Simulation summary

1. ordered W0.5Mo0.5SSe (Pm), 2D form, 1 monolayer: r2SCAN+D3(BJ) VBM depth below vacuum 5.67 eV
2. GeSi2C2Sn (I-4m2): PET-MAD-S 1.6 (machine-learned potential) bulk modulus 130 GPa
3. AgTaS3 (Cmcm), Re incorporated on the Ta sublattice, 1 of 6 replaced: DFT (r2SCAN) (remark: doubtful: it includes the strain energy of another functional's geometry) energy of substitution 3.60 eV
4. PtTe (P6_3/mmc): DFT (PBE) density of states within about 0.2 eV of the Fermi energy 0.563 states/eV per atom